Computed values

With PET-OMAD-S (machine-learned potential), we obtain for a neutral V_N center (site 2 of 2) in trigonal Zr8Ga4CN3 (P-3m1) (48-atom supercell, referenced to the pure elements) a formation energy E_f of 4.6 eV. Calculations on rhombohedral uranium difluoride dioxide (UO2F2) (R-3m) with HISS+SOC yield a theoretical electronic band gap of 5.9 eV. Calculations on a neutral Sr vacancy (site 1 of 2) in Sr3TiFe2O9 (P-3m1) (45-atom cell, from the pure elements) with r²SCAN+rVV10 (remark: doubtful: it includes the strain energy of another functional's geometry) yield a formation energy E_f of 9.2 eV. With BEEF-vdW, we obtain for tetragonal Sc4PdPt17Bi2 (I4mm) an electronic DOS in a window of about ±0.4 eV centered on the Fermi energy of 0.523 states/eV per atom.